| Formula | Case | Functional | Remark | Classical electron capture barrier at charge 0 from the configuration coordinate diagram [eV] | Marcus barrier for electron capture in charge state 0 [eV] |
|---|---|---|---|---|---|
| monoclinic HfO2 | Se_O, on O bonded to 3 Hf at 2.08 Å on average, magnetization 0 μB per cell at charge 0 and 1 μB per cell at charge -1 | r2SCAN | one charge would lose its carrier to a band; from an extrapolated curve; such barriers missed their lab check, and real ones can be far lower | 0.19 | 0.20 |